CdTe (cadmium telluride) in #119, neutral Te vacancy, 32-atom supercell at +0.75% (001) epitaxial strain; HSE06@PBE; theoretical maximum bandgap in the neighbourhood of the Fermi energy 1.817 eV; theoretical electronic gap between occupied and empty levels 1.817 eV; vs expt.: undoped CdTe (phase not stated): band gap 1.5 eV (bulk crystal)